The (100) facet of C8H12Li2N2O13 [P21/m] (top layer 2 H, then H2O4, from the bulk band edges) was studied in r2SCAN+rVV10, where its ionization energy equals 7.37 eV.

Within HSE06 hybrid DFT, the (01-1) facet of PdAuF5 [P-1] (top layer F, then F and PdAuF, from the bulk band edges) is found to have an ionization energy of 8.25 eV.

A missing Mo atom (v(Mo)) in MoFe2P12 [Pbcn] (in the growth that favours it most) was studied in r2SCAN with HSE06 band edges (remark: further charges may be stable), where its formation energy with Fermi level at valence band top (charge -1) equals 4.10 eV, its formation energy with Fermi level at valence band top (charge -2) equals 4.90 eV and its formation energy with Fermi level at valence band top (charge -3) equals 6.02 eV.

The (111) surface of Heusler Co2FeGe [Fm-3m] (ending in Ge over Co) was studied in r2SCAN meta-GGA, where its work function equals 5.01 eV.

Within r2SCAN meta-GGA, the (20-1) facet of NiPt [C2/m] (top layer Ni, then Pt) is found to have an outer atoms move out from slab middle (Ni) of -0.22 Å.

Within r2SCAN with HSE06 band edges, a Ge-on-Mg antisite (Ge(Mg)) in MgGeO3 [Pbca] (site 8c at 0.15 0.12 0.16, in the growth that favours it most) (remark: further charges may be stable) is found to have a formation energy with Fermi level in mid gap of -0.07 eV.

Within r2SCAN+rVV10, Ta2S [P4/nmm] is found to have a states at Fermi level with spin-orbit coupling of 0.48 per eV per atom and a cohesive energy with spin-orbit coupling of 6.99 eV/atom.

Zn2GaF8 [P-1] was studied in r2SCAN+rVV10, where its site moments (Zn) equals 0.17 μB.

The (001) facet of HfGe2F8 [C2/m] (top layer Ge, then F, from the bulk band edges) was studied in r2SCAN+rVV10, where its electron affinity equals 2.15 eV.

An electron trapped by its own lattice distortion in Sr3Al3Ge2SbO14 [P321] was studied in r2SCAN meta-GGA, where its trapping energy equals 0.36 eV, its level below conduction band equals 2.02 eV, its distortion energy equals 1.66 eV and its hopping barrier equals 0.36 eV.

Nb2PtS6 [C2/m] was studied in r2SCAN+rVV10, where its layer thickness between outermost nuclei equals 3.65 Å, its layer spacing in the crystal equals 5.87 Å and its shortest contact between layers equals 3.37 Å.

A missing Se atom (v(Se)) in cristobalite-like GeSe2 [I-42d] (in the growth that favours it most) was studied in r2SCAN+rVV10 with HSE06 band edges, where its formation energy with Fermi level in mid gap equals 1.06 eV.